First-principles data

| Formula | Case | Functional | Remark | Binding energy of the Co 2p3/2 photoemission line (zero at the Fermi level, calibrated using one measured line) [eV] |
|---|---|---|---|---|
| bare Co(0001) | surface Co atom (bonded to 9 Co, and to Mo of the adsorbate; level with the adsorbate-free surface's top heavy atom) beside reacted Mo(CO)6 (split into C5MoO5 (on Co) and CO (on Co)), coverage 1.19 per nm² | RPBE ΔSCF on r²SCAN+rVV10 geometries | its lab check passed, but had no case like this; its calibration, in a metal, may not carry over; other products may be lower; about the mean of a spin-split line | 778.20 |
| clean Si-Co-Si trilayer-terminated CoSi$_2$(111) | surface Co atom (bonded to 7 Si, and to Se of the adsorbate; 0.4 Å below the adsorbate-free surface's top heavy atom) beside intact adsorbed H2Se, surface coverage 0.91 nm⁻² | PBEsol ΔSCF on r²SCAN+rVV10 geometries | its lab check passed, but had no case like this; its calibration, in a metal, may not carry over; at best metastable, as a reacted form is lower | 778.41 |